Rh2RuSc3 in P-3m1, no. 164 by DFT (r2SCAN) (remark: doubtful: it includes the strain energy of another functional's geometry) → energy of mixing from ScRh and ScRu in the Pm-3m structure -34.91 meV/atom
ordered Sn0.125Ge0.25Si0.625 in Pmm2, no. 25, biaxially strained by -2.4% in the (100) plane by hybrid DFT (HSE06) → calculated smallest direct gap 0.462 eV
ordered MoS0.5Se0.5Te in R3m, no. 160, biaxially strained by -1.2% in the (0001) plane by hybrid DFT (HSE06) → calculated smallest direct gap 1.451 eV
ZnTa2O6 (zinc tantalate) in Imm2, no. 44 by DFT (PBEsol) → lowest optical phonon at the zone centre (negative if imaginary) 88.36 cm⁻¹, mean electronic relative permittivity 5.665, long-wavelength refractive index (mean over directions) 2.380